DFT results

Task: estimate the DFT-r2SCAN result for Ti8Al2SbN4 (No. 25).
Answer: density 4.85 g/cm³, energy above competing phases 113 meV/atom, cohesive energy 5.64 eV/atom and states at Fermi level 0.51 per eV per atom

Q: What does DFT-r2SCAN give for ordered Cs2LiGe3Sb0.25As0.75 (No. 146)?
A: The density is 4.27 g/cm³, the energy above competing phases is 23 meV/atom and the cohesive energy is 2.87 eV/atom.

Task: estimate the HSEsol result for Cs16TlAg8Bi7Br48 (No. 225).
Answer: density 5.05 g/cm³ and energy above competing phases -2 meV/atom

Q: What does DFT-r2SCAN give for Ba3Cu2Sc2O5Se2 (I4/mmm)?
A: The density is 5.93 g/cm³, the energy above competing phases is -9 meV/atom and the cohesive energy is 5.57 eV/atom.

Q: What does r2SCAN+rVV10 give for NiTeSe (No. 156)?
A: The density is 7.29 g/cm³, the energy above competing phases is 7 meV/atom, the cohesive energy is 3.66 eV/atom and the states at Fermi level is 0.41 per eV per atom.
In experiments on NiTeSe (kitkaite, P-3m1), the density is 7.22 g/cm³ (calculated from X-ray cell).

Q: What does DFT-r2SCAN give for Sc4As3Se (No. 164)?
A: The density is 4.82 g/cm³, the energy above competing phases is 58 meV/atom, the cohesive energy is 5.05 eV/atom and the states at Fermi level is 0.36 per eV per atom.

Q: What does DFT-r2SCAN give for Ti3Tl2B4 (R-3m)?
A: The density is 8.57 g/cm³, the cohesive energy is 5.41 eV/atom and the states at Fermi level is 0.473 per eV per atom.

Task: estimate the DFT-r2SCAN result for LiNiGe (No. 194).
Answer: density 6.14 g/cm³, energy above competing phases 34 meV/atom, cohesive energy 3.70 eV/atom and states at Fermi level 0.36 per eV per atom